Simulation summary

Q: What does harmonic transition-state theory on r²SCAN+rVV10//rev-vdW-DF2 give for the reaction AlBrI* → AlBr* + I* on Al-terminated D023-ZrAl3(110) (remark: the same calculation in rev-vdW-DF2 missed its lab check on barriers)?
A: The log10 of the forward rate constant in s⁻¹ (200 °C) is 10.8, the log10 of the forward rate constant in s⁻¹ (300 °C) is 11.1, the log10 of the forward rate constant in s⁻¹ (400 °C) is 11.3 and the log10 of the backward rate constant in s⁻¹ (300 °C, per site at unit coverages) is 10.9.

Q: What does harmonic transition-state theory on r²SCAN+rVV10//rev-vdW-DF2 give for the surface reaction Hf(NH)Br4_ads → HfBr4_ads + NH_ads at the Hf/N-terminated (100) surface of HfN (remark: the same calculation in rev-vdW-DF2 missed its lab check on barriers; the saddle has no imaginary mode on a rigid slab; the barrier may be too low, as DFT didn't follow the whole path)?
A: The log10 of the forward rate constant in s⁻¹ (200 °C) is -10.0, the log10 of the forward rate constant in s⁻¹ (300 °C) is -6.1, the log10 of the forward rate constant in s⁻¹ (400 °C) is -3.4 and the log10 of the backward rate constant in s⁻¹ (300 °C, per site at unit coverages) is 2.1.

Task: estimate the harmonic transition-state theory on r²SCAN+rVV10//rev-vdW-DF2 result for the reaction Ni(CH2CHCH2)(Cp)* → Ni(cyclo[CCHCHCHCH])(CH2CHCH2)* + H* on Ni-terminated δ-Ni2Si(100) (axes b < a < c) precovered with 1.9 CH2CHCH2 per nm² (cell cross-section 1.05 nm^2) (remark: the same calculation in rev-vdW-DF2 missed its lab check on clean surfaces' barriers; the layer rearranges into a higher form than its reference, and a lower one may exist; an adsorbate's ring lies on the surface, and has nearly left its metal; the barrier may be too high, as the path starts above the reactants' lowest state; may be too fast, as any rise to the separated fragments isn't counted).
Answer: log10 of the forward rate constant in s⁻¹ (200 °C) 1.7, log10 of the forward rate constant in s⁻¹ (300 °C) 3.8 and log10 of the forward rate constant in s⁻¹ (400 °C) 5.3

Task: estimate the harmonic transition-state theory on rev-vdW-DF2 result for the reaction Ir(cod)(Cp)* → Ir(Cp)* + cod* on Ir(111) precovered with 5.6 NH per nm² (1.61 nm² cell, cod: 1,5-cyclooctadiene) (remark: this method missed its lab check on clean surfaces' barriers; the layer has a lower arrangement that the search missed; the search may have missed a lower arrangement of the layer; DFT didn't follow the whole path; may be too fast, as any rise to the separated fragments isn't counted).
Answer: log10 of the forward rate constant in s⁻¹ (200 °C) -9.5, log10 of the forward rate constant in s⁻¹ (300 °C) -5.4, log10 of the forward rate constant in s⁻¹ (400 °C) -2.5 and log10 of the reaction probability per collision from the gas (300 °C, if the layer doesn't block it) -14.7